Simulation summary

## Ta4WNi15 [I4/m, #87]
r²SCAN results
cell volume per atom: 11.9 Å³ per atom

## Sc2Zr3H4S2 [I4/mmm, #139]
r²SCAN results
crystal density: 4.68 g/cm³
formation energy with respect to competing phases: 103 meV per atom
cohesion energy: 4.69 eV/atom
D(EF): 0.54 per eV per atom